Relaxed structures from a DFT study of Cu on Al's site at the Al core of the 30° Shockley partial in AlSb (F-43m)

They can include metastable forms and reference structures, such as a clean host or a free molecule. Learned potentials proposed many of the starting structures, and made any amorphous part.

The defect in the dipole's cell (Al287CuSb288), relaxed in r2SCAN:
576
Lattice="23.3494 -21.4254 1.0394 22.1577 21.4254 -0.9375 0 0 17.4789" pbc="T T T"
Sb 13.614 10.252 -0.395
Al 16.155 11.133 -0.26
Al 31.293 11.136 -0.334
Sb 18.731 6.685 -0.209
Sb 26.309 6.663 -0.179
Al 28.825 7.549 -0.24
Al 21.261 7.563 -0.175
Sb 21.23 10.239 -0.191
Sb 28.789 10.223 -0.245
Al 23.754 11.124 -0.188
Sb 16.182 13.816 -0.233
Sb 23.753 13.801 -0.15
Al 18.72 14.703 -0.159
Al 26.271 14.691 -0.185
Sb 23.87 3.099 -0.087
Al 18.801 4.012 -0.135
Al 26.385 3.989 -0.116
Sb 18.79 17.382 -0.067
Sb 26.297 17.368 -0.102
Al 24 0.424 0.047
Al 21.327 18.293 -0.044
Sb 14.118 -0.488 0.138
Al 16.573 0.458 0.052
Al 21.645 -3.131 0.196
Al 14.141 -3.17 0.3
Al 29.252 -3.156 0.263
Sb 31.906 -7.568 0.432
Sb 34.461 -3.913 0.42
Al 11.683 -6.87 0.497
Al 34.438 -6.618 0.53
Sb 11.71 -4.239 0.506
Sb 9.133 -7.633 0.638
Al 6.642 -3.147 0.767
Al 37.023 -3.062 0.908
Sb 6.697 -0.453 0.928
Al 4.249 0.497 1.037
Sb 44.902 -0.45 1.158
Al 42.404 0.467 1.224
Sb 4.611 3.154 1.308
Sb 37.196 -0.4 1.361
Al 7.181 4.018 1.391
Sb 7.243 6.695 1.494
Al 37.585 4.086 1.608
Sb 37.632 6.748 1.646
Al 9.793 7.55 1.705
Sb 12.442 3.075 1.826
Sb 35.076 3.259 1.808
Al 32.588 7.615 1.8
Sb 32.567 10.276 1.827
Al 12.345 11.172 1.766
Sb 14.913 6.685 1.871
Sb 30.094 6.673 1.936
Sb 17.431 10.249 1.938
Al 27.53 11.113 1.948
Sb 10.437 -0.67 1.994
Al 14.969 4.007 1.956
Al 30.159 3.994 2.005
Sb 22.527 6.67 2.018
Al 17.449 7.571 1.962
Al 25.048 7.554 2.007
Sb 25.012 10.229 1.993
Al 19.963 11.132 1.992
Sb 19.976 13.811 2.029
Sb 27.519 13.786 1.982
Al 22.503 14.703 2.044
Sb 32.74 -0.457 2.124
Sb 20.076 3.113 2.073
Sb 27.652 3.099 2.072
Al 22.599 3.995 2.086
Sb 22.558 17.382 2.135
Al 25.081 18.29 2.109
Sb 25.301 -0.468 2.228
Al 27.812 0.424 2.189
Al 22.928 -17.346 2.337
Sb 17.729 -0.449 2.297
Al 12.822 0.449 2.255
Al 20.237 0.444 2.253
Sb 20.411 -18.274 2.385
Sb 23.013 -14.663 2.413
Al 25.536 -13.731 2.412
Sb 25.543 -11.046 2.394
Al 20.534 -10.236 2.425
Sb 22.92 -4.001 2.397
Al 17.876 -3.122 2.41
Al 25.449 -3.144 2.395
Al 17.99 -13.79 2.488
Sb 17.997 -11.121 2.517
Sb 20.462 -7.561 2.479
Sb 28.073 -7.601 2.524
Al 15.419 -6.708 2.549
Al 22.988 -6.677 2.471
Sb 15.375 -4.032 2.5
Sb 30.56 -4.019 2.49
Al 33.089 -3.082 2.537
Al 28.081 -10.289 2.569
Al 30.601 -6.698 2.595
Al 10.399 -3.284 2.617
Al 35.057 0.719 2.617
Sb 33.17 -11.179 2.697
Al 12.936 -10.291 2.67
Sb 12.918 -7.628 2.707
Sb 35.715 -7.555 2.746
Al 7.871 -6.756 2.837
Sb 7.884 -4.091 2.901
Al 38.263 -6.697 2.981
Al 8.164 0.46 2.998
Sb 38.324 -4.016 3.069
Al 40.886 -3.134 3.164
Sb 3.079 -0.451 3.229
Al 0.588 0.478 3.29
Sb 41.154 -0.462 3.389
Al 38.655 0.408 3.5
Sb 8.504 3.085 3.559
Sb 38.807 3.109 3.744
Al 11.081 3.913 3.944
Sb 11.079 6.617 3.919
Al 36.375 7.612 3.852
Al 33.87 4.179 4.003
Sb 33.834 6.818 3.991
Al 13.612 7.556 4.032
Sb 13.614 10.251 3.977
Al 31.308 11.136 4.032
Al 28.833 7.563 4.126
Sb 28.796 10.237 4.122
Al 16.152 11.14 4.111
Sb 16.172 13.825 4.141
Sb 16.257 3.114 4.182
Sb 31.427 3.104 4.178
Al 18.792 4.001 4.24
Sb 18.726 6.677 4.162
Sb 26.319 6.668 4.188
Al 21.256 7.56 4.196
Sb 21.23 10.238 4.178
Al 23.755 11.127 4.182
Sb 23.764 13.806 4.217
Al 18.711 14.706 4.216
Al 26.285 14.699 4.183
Al 31.52 0.408 4.334
Sb 23.875 3.104 4.279
Al 26.387 3.992 4.252
Sb 18.771 17.384 4.314
Sb 26.339 17.38 4.262
Al 21.306 18.291 4.332
Sb 29.02 -0.465 4.42
Sb 21.533 -0.45 4.429
Al 24.039 0.431 4.405
Sb 24.165 -18.265 4.519
Al 26.699 -17.355 4.529
Al 16.407 0.451 4.45
Al 19.15 -17.383 4.587
Sb 26.779 -14.673 4.611
Al 21.745 -13.794 4.61
Sb 21.772 -11.12 4.634
Al 24.317 -10.253 4.621
Sb 19.144 -4.013 4.595
Sb 26.73 -4.028 4.604
Al 21.654 -3.121 4.573
Al 29.255 -3.129 4.641
Sb 13.879 -0.47 4.564
Sb 19.226 -14.705 4.66
Al 29.327 -13.82 4.711
Al 16.732 -10.252 4.715
Sb 16.692 -7.582 4.721
Sb 24.251 -7.573 4.669
Al 19.203 -6.686 4.661
Al 26.784 -6.706 4.686
Al 14.098 -3.14 4.674
Sb 14.221 -11.158 4.818
Sb 29.385 -11.143 4.756
Sb 31.919 -7.559 4.803
Sb 34.482 -3.908 4.785
Al 31.915 -10.254 4.865
Al 11.624 -6.697 4.874
Al 34.45 -6.614 4.897
Sb 11.589 -4 4.889
Sb 9.127 -7.62 5.006
Al 6.707 -3.153 5.131
Sb 6.973 -0.469 5.237
Al 35.115 0.717 5.234
Al 37.065 -3.096 5.258
Al 4.446 0.468 5.364
Sb 44.822 -0.45 5.55
Al 42.323 0.461 5.633
Sb 37.433 -0.47 5.711
Sb 4.636 3.143 5.659
Al 7.198 4.005 5.74
Al 37.608 4.086 5.95
Sb 7.255 6.684 5.853
Sb 37.635 6.746 6.018
Sb 35.118 3.235 6.131
Al 9.801 7.549 6.067
Al 12.35 11.175 6.139
Sb 12.403 3.048 6.219
Sb 14.902 6.666 6.245
Al 32.582 7.627 6.203
Sb 32.567 10.285 6.209
Al 14.948 3.983 6.335
Al 30.149 4.005 6.343
Sb 30.09 6.682 6.306
Al 17.441 7.56 6.332
Sb 17.428 10.241 6.305
Al 27.529 11.109 6.318
Sb 20.082 3.117 6.442
Sb 27.645 3.105 6.443
Sb 22.53 6.671 6.386
Al 25.05 7.554 6.373
Sb 25.011 10.228 6.362
Al 19.962 11.127 6.36
Sb 19.979 13.805 6.394
Sb 27.512 13.781 6.357
Al 22.506 14.701 6.409
Sb 32.962 -0.395 6.476
Al 22.604 3.997 6.454
Sb 22.566 17.38 6.493
Al 25.09 18.291 6.463
Sb 17.759 -0.453 6.6
Sb 25.27 -0.466 6.621
Al 20.259 0.448 6.59
Al 27.769 0.431 6.59
Al 22.91 -17.372 6.719
Sb 20.386 -18.286 6.76
Sb 22.989 -14.698 6.794
Al 25.519 -13.8 6.805
Sb 25.548 -11.126 6.85
Al 20.511 -10.245 6.831
Sb 20.467 -7.571 6.847
Al 22.99 -6.69 6.847
Sb 15.377 -4.037 6.842
Sb 22.922 -4.016 6.771
Al 17.876 -3.124 6.767
Al 25.444 -3.137 6.769
Al 12.668 0.43 6.806
Al 17.986 -13.796 6.86
Sb 17.988 -11.126 6.895
Al 28.085 -10.256 6.916
Sb 28.081 -7.574 6.887
Al 15.423 -6.711 6.905
Sb 30.589 -3.993 6.854
Al 33.121 -3.045 6.895
Al 12.939 -10.293 7.002
Sb 12.921 -7.632 7.002
Al 30.616 -6.677 6.961
Sb 33.179 -11.181 7.072
Sb 35.712 -7.553 7.121
Al 7.865 -6.767 7.215
Al 10.373 -3.28 7.191
Sb 7.862 -4.106 7.306
Al 38.257 -6.694 7.364
Sb 38.305 -4.012 7.468
Al 40.864 -3.128 7.549
Sb 3.126 -0.448 7.518
Al 0.628 0.467 7.607
Al 8.005 0.485 7.553
Sb 10.372 -0.663 7.807
Sb 41.059 -0.451 7.814
Sb 8.466 3.112 7.949
Al 38.553 0.478 7.961
Sb 38.787 3.151 8.13
Al 36.365 7.616 8.22
Al 11.058 3.928 8.325
Al 33.868 4.054 8.346
Sb 11.072 6.626 8.291
Sb 33.855 6.726 8.35
Sb 13.616 10.251 8.348
Al 13.609 7.557 8.402
Al 31.292 11.138 8.402
Sb 16.278 3.116 8.549
Sb 31.392 3.131 8.535
Sb 18.732 6.686 8.532
Al 28.825 7.552 8.499
Sb 21.23 10.239 8.549
Sb 28.788 10.225 8.493
Al 16.156 11.134 8.481
Sb 16.181 13.816 8.508
Al 31.605 0.467 8.619
Al 18.802 4.013 8.607
Al 26.385 3.993 8.624
Sb 26.31 6.667 8.561
Al 21.262 7.564 8.565
Al 23.754 11.124 8.552
Sb 23.753 13.801 8.589
Al 18.72 14.702 8.582
Al 26.271 14.69 8.555
Sb 26.297 17.367 8.636
Sb 23.871 3.102 8.653
Sb 18.79 17.379 8.673
Al 21.328 18.288 8.697
Sb 21.488 -0.456 8.811
Sb 29.097 -0.456 8.752
Al 24 0.429 8.789
Al 16.573 0.46 8.793
Sb 24.175 -18.282 8.883
Al 26.712 -17.381 8.893
Al 21.646 -3.129 8.943
Sb 14.118 -0.487 8.877
Al 19.147 -17.386 8.967
Sb 19.216 -14.709 9.036
Sb 26.787 -14.707 8.982
Al 21.736 -13.814 8.993
Sb 21.755 -11.138 9.023
Al 24.283 -10.256 9.04
Sb 24.262 -7.58 9.039
Al 19.196 -6.691 9.03
Sb 19.13 -4.015 8.964
Sb 26.739 -4.022 8.97
Al 14.139 -3.169 9.039
Al 29.267 -3.124 9.003
Al 29.33 -13.834 9.07
Sb 29.361 -11.15 9.111
Al 16.712 -10.254 9.089
Sb 16.678 -7.581 9.092
Al 26.792 -6.699 9.059
Sb 14.193 -11.138 9.189
Al 31.899 -10.259 9.228
Sb 31.909 -7.563 9.174
Al 11.681 -6.87 9.235
Sb 11.71 -4.239 9.245
Sb 34.463 -3.912 9.161
Al 34.44 -6.616 9.271
Sb 9.131 -7.632 9.377
Al 6.643 -3.151 9.507
Al 37.023 -3.066 9.649
Sb 6.7 -0.46 9.667
Al 4.252 0.485 9.773
Sb 44.902 -0.457 9.897
Al 42.402 0.453 9.965
Sb 4.614 3.138 10.04
Sb 37.194 -0.405 10.103
Al 7.181 4.011 10.127
Sb 7.247 6.688 10.228
Al 37.579 4.079 10.35
Sb 37.621 6.741 10.388
Al 9.795 7.548 10.441
Sb 35.072 3.254 10.547
Al 32.587 7.616 10.539
Al 12.343 11.171 10.507
Sb 12.442 3.074 10.566
Sb 14.914 6.684 10.611
Sb 32.564 10.276 10.564
Sb 10.437 -0.67 10.733
Al 14.969 4.007 10.695
Al 30.158 3.998 10.744
Sb 30.094 6.675 10.676
Al 17.45 7.571 10.702
Al 25.048 7.555 10.746
Sb 17.432 10.249 10.679
Sb 25.012 10.229 10.733
Al 19.964 11.132 10.732
Al 27.53 11.113 10.687
Sb 27.518 13.786 10.722
Sb 20.077 3.111 10.815
Sb 27.652 3.101 10.812
Al 22.599 3.995 10.826
Sb 22.527 6.67 10.758
Sb 19.977 13.81 10.77
Al 22.504 14.701 10.785
Al 25.082 18.286 10.85
Sb 32.739 -0.459 10.861
Al 27.811 0.428 10.927
Sb 22.559 17.378 10.876
Sb 25.301 -0.468 10.968
Sb 17.73 -0.449 11.037
Al 12.821 0.448 10.994
Al 20.239 0.441 10.996
Sb 20.403 -18.293 11.126
Al 22.922 -17.383 11.085
Sb 22.927 -4.029 11.135
Al 17.875 -3.122 11.148
Al 25.448 -3.141 11.136
Sb 22.995 -14.71 11.169
Al 17.974 -13.803 11.236
Al 25.526 -13.822 11.176
Sb 25.54 -11.149 11.234
Al 20.497 -10.252 11.216
Sb 20.467 -7.578 11.211
Al 22.994 -6.707 11.226
Sb 15.374 -4.031 11.238
Sb 30.561 -4.019 11.229
Sb 17.976 -11.134 11.262
Al 28.073 -10.272 11.287
Sb 28.064 -7.592 11.262
Al 15.416 -6.706 11.286
Al 30.596 -6.698 11.334
Al 33.086 -3.083 11.277
Sb 33.166 -11.181 11.439
Al 12.931 -10.29 11.403
Sb 12.916 -7.628 11.445
Al 10.398 -3.284 11.356
Al 35.054 0.714 11.356
Sb 35.712 -7.556 11.488
Al 7.871 -6.758 11.576
Sb 7.884 -4.094 11.641
Al 38.261 -6.7 11.722
Al 8.164 0.458 11.737
Sb 38.322 -4.02 11.81
Al 40.885 -3.14 11.906
Sb 3.082 -0.457 11.97
Al 0.589 0.465 12.031
Sb 41.153 -0.47 12.132
Al 38.653 0.4 12.238
Sb 8.503 3.083 12.298
Sb 38.804 3.101 12.484
Al 36.368 7.608 12.593
Al 11.08 3.913 12.682
Al 33.868 4.174 12.743
Sb 11.078 6.616 12.658
Sb 33.829 6.813 12.732
Sb 13.613 10.25 12.716
Al 13.611 7.555 12.771
Al 31.308 11.136 12.771
Sb 16.256 3.114 12.921
Sb 31.425 3.1 12.916
Sb 18.725 6.677 12.902
Sb 26.318 6.666 12.928
Al 21.256 7.56 12.936
Al 28.833 7.562 12.866
Sb 21.231 10.237 12.918
Sb 28.796 10.236 12.862
Al 16.151 11.139 12.851
Al 23.756 11.126 12.922
Sb 16.171 13.823 12.882
Al 26.286 14.698 12.924
Sb 23.874 3.1 13.019
Al 18.792 4.001 12.979
Al 26.386 3.99 12.99
Sb 23.765 13.805 12.958
Al 18.711 14.703 12.957
Sb 26.34 17.379 13.004
Al 24.039 0.426 13.144
Al 31.517 0.403 13.07
Sb 18.771 17.38 13.056
Al 21.306 18.287 13.073
Sb 21.536 -0.467 13.169
Sb 29.017 -0.473 13.157
Al 16.407 0.45 13.189
Sb 24.168 -18.284 13.266
Al 19.146 -17.395 13.327
Al 26.71 -17.391 13.272
Sb 19.145 -4.019 13.328
Sb 26.724 -4.043 13.342
Al 21.662 -3.145 13.314
Sb 13.878 -0.47 13.303
Sb 19.216 -14.717 13.403
Sb 26.797 -14.725 13.351
Al 21.735 -13.815 13.364
Al 29.327 -13.827 13.44
Sb 21.745 -11.14 13.4
Sb 24.248 -7.614 13.425
Al 19.202 -6.692 13.394
Al 26.772 -6.722 13.439
Al 14.097 -3.14 13.413
Al 29.247 -3.138 13.379
Sb 29.351 -11.148 13.487
Al 16.709 -10.254 13.453
Al 24.293 -10.303 13.459
Sb 16.689 -7.584 13.454
Sb 31.905 -7.565 13.545
Sb 34.479 -3.912 13.526
Sb 14.205 -11.162 13.556
Al 31.891 -10.261 13.599
Al 11.623 -6.697 13.613
Al 34.441 -6.619 13.638
Sb 11.589 -4 13.629
Sb 9.127 -7.621 13.747
Al 6.708 -3.155 13.872
Al 37.062 -3.099 13.999
Sb 6.977 -0.472 13.978
Al 35.113 0.71 13.972
Al 4.449 0.461 14.109
Sb 44.823 -0.454 14.294
Al 42.324 0.459 14.371
Sb 4.642 3.132 14.409
Sb 37.433 -0.472 14.454
Al 7.199 4.007 14.479
Sb 7.253 6.686 14.589
Al 37.606 4.079 14.689
Sb 37.629 6.739 14.758
Al 9.797 7.548 14.805
Sb 35.115 3.227 14.872
Al 32.58 7.624 14.943
Sb 32.563 10.282 14.95
Al 12.343 11.174 14.875
Sb 12.401 3.049 14.959
Sb 14.901 6.666 14.985
Sb 30.087 6.676 15.046
Sb 17.428 10.24 15.044
Al 14.947 3.982 15.074
Al 30.147 3.997 15.082
Sb 22.529 6.669 15.126
Al 17.44 7.56 15.072
Al 25.05 7.552 15.112
Sb 25.012 10.226 15.102
Al 19.962 11.126 15.1
Al 27.53 11.108 15.059
Sb 19.98 13.804 15.134
Sb 27.513 13.78 15.098
Al 22.507 14.701 15.149
Sb 32.956 -0.404 15.214
Sb 20.082 3.113 15.179
Sb 27.641 3.095 15.183
Al 22.604 3.995 15.193
Sb 22.567 17.379 15.234
Al 25.09 18.293 15.204
Sb 17.758 -0.455 15.338
Al 20.259 0.443 15.323
Al 27.766 0.418 15.328
Sb 25.264 -0.483 15.36
Sb 20.391 -18.286 15.501
Al 22.913 -17.371 15.457
Sb 23.009 -14.695 15.537
Al 25.543 -13.791 15.516
Sb 22.921 -4.054 15.517
Al 25.437 -3.161 15.51
Al 17.878 -3.128 15.502
Al 12.667 0.431 15.546
Al 17.981 -13.8 15.603
Sb 17.954 -11.133 15.63
Al 20.475 -10.26 15.595
Sb 20.452 -7.58 15.58
Sb 28.054 -7.611 15.637
Al 22.993 -6.752 15.632
Al 15.424 -6.713 15.643
Sb 15.377 -4.038 15.58
Sb 30.578 -4.009 15.592
Al 33.112 -3.055 15.634
Sb 25.479 -11.146 15.696
Al 12.934 -10.294 15.743
Al 28.021 -10.305 15.66
Sb 12.921 -7.632 15.741
Al 30.59 -6.698 15.705
Sb 33.169 -11.181 15.804
Sb 35.709 -7.554 15.859
Al 10.373 -3.28 15.931
Al 7.866 -6.768 15.956
Sb 7.862 -4.106 16.048
Al 38.255 -6.695 16.103
Sb 38.305 -4.012 16.208
Al 40.864 -3.127 16.288
Sb 3.125 -0.446 16.263
Al 0.628 0.474 16.347
Al 8.005 0.489 16.294
Sb 10.371 -0.663 16.548
Sb 41.062 -0.448 16.556
Al 38.557 0.485 16.699
Sb 8.466 3.116 16.69
Sb 38.8 3.163 16.87
Sb 11.068 6.628 17.031
Al 36.364 7.613 16.96
Al 11.058 3.929 17.065
Al 33.866 4.046 17.085
Sb 33.852 6.72 17.09
Al 13.606 7.558 17.141
Sb 16.277 3.115 17.287
Sb 31.385 3.117 17.275
Al 31.6 0.449 17.358
Sb 21.486 -0.457 17.545
Sb 29.084 -0.479 17.493
Sb 24.18 -18.272 17.625
Al 26.716 -17.368 17.634
Al 19.162 -17.363 17.704
Sb 26.787 -14.692 17.721
Al 21.777 -13.727 17.713
Sb 21.847 -11.034 17.719
Sb 26.714 -4.068 17.712
Sb 19.127 -4.014 17.702
Sb 19.251 -14.675 17.77
Al 29.33 -13.828 17.81
Sb 29.356 -11.147 17.849
Al 16.708 -10.255 17.832
Cu 24.297 -10.268 17.777
Sb 24.208 -7.697 17.834
Sb 16.676 -7.581 17.831
Al 26.738 -6.775 17.813
Al 19.196 -6.691 17.768
Sb 14.188 -11.141 17.931
Al 31.893 -10.264 17.964
